Calculated properties

| Compound | Symmetry | System | Method | Remark | Result |
|---|---|---|---|---|---|
| rhombohedral LuTlPo2 | R-3m, No. 166 | - | PET-MAD-S 1.6 (machine-learned potential) | without LO-TO splitting | highest-frequency Γ mode without LO–TO splitting 118 cm⁻¹ |
| tetragonal HfRhNiZn (100) | I-4m2, No. 119 | 10.1-Å-thick slab | AM05 | - | work function φ 3.84 eV |
| rhombohedral PtAg3 (11-20) | R-3m, No. 166 | 4.2-Å-thick slab | r²SCAN | - | surface energy 1.39 J/m2 |
| monoclinic MnAlTe4 | P2/m, No. 10 | - | optB88-vdW | - | net magnetization 0.46 μB per atom |
| In2AsBi | I-42d | (110) surface, 9.2 Å film | TASK | - | electron affinity (EA) 3.52 eV |
| Ta2Se3Te | P-6m2 | Cl substituting for Se (site 3 of 3), 1 in 18 | rev-vdW-DF2 | - | substitution energy -0.83 eV |
| CaNiCN | P4/nmm | O substituting for N, 1 in 8 | PBEsol+U | - | N(E) within ~0.4 eV of E_F 0.295 states/eV per atom |
| tetragonal NbIr4Al5 (110) | P4/mmm, No. 123 | 4.2-Å-thick slab | PET-OMat-S (machine-learned potential) | - | surface energy 1.89 J/m2 |